crystal  symmetry  case  method  remark  result
MgSc2Sn  P4/mmm  neutral scandium-on-tin antisite, 32-site supercell, all Δμ = 0 relative to the elemental phases  HSE06 hybrid DFT  doubtful: it includes the strain energy of another functional's geometry  defect formation enthalpy ΔH_f 2.52 eV
In2NP  Cm  O substituting for P (site 3 of 3), 1 in 9  r2SCAN meta-GGA  -  unit-cell edge length a 14.14 Å; lattice parameter b 3.814 Å; c lattice constant 9.133 Å; average distance from the dopant site to its 4 nearest neighbors 2.283 Å; volumetric strain based on volume per atom -2.239 %
RuIr3(1 1 1) surface  Pm-3m  11.0 Å slab  DFT-LDA  -  theoretical E_gap 0.00 eV
Pt2CuAl6  Immm  neutral Al-on-Pt antisite, 36-atom cell, from the pure elements  r2SCAN+D3(BJ)  doubtful  defect formation enthalpy ΔH_f 2.91 eV